DFT results

Crystal & Space group & Method & Result \\
\hline
C16H20CuN4O6 & P-1 & HSE06 & calculated smallest valence-to-conduction band separation at the same k-point 3.53 eV \\
ZrAuGaAl & Pmmm & r2SCAN & partial DOS of Zr 4d states at EF per eV and Zr atom 0.87; partial DOS of Au 5d states at EF per eV and Au atom 0.15; partial DOS of Ga 4s states at EF per eV and Ga atom 0.025; partial DOS of Ga 4p states at EF per eV and Ga atom 0.17; partial DOS of Al 3p states at EF per eV and Al atom 0.18 \\
monoclinic HfAgKS3 & P2_1/m, No. 11 & r²SCAN + spin-orbit coupling & valence-band spin-splitting energy 0.00 meV; linear-in-k valence-band spin-splitting parameter 0.00 eV Å; conduction band spin-splitting energy 0.00 meV; conduction band spin splitting parameter αc 0.00 eV Å \\
tetragonal Ga3InPd4Y2 & P-4m2, No. 115 & r2SCAN & ε′(633 nm) -8.6; absorptive part ε2 of the complex permittivity for 633 nm light 9.7 \\